Computed values

| Crystal | Space group | Theory | B0 [GPa] |
|---|---|---|---|
| Pd3Au4 | I4/mmm | EAM (force field) | 177 |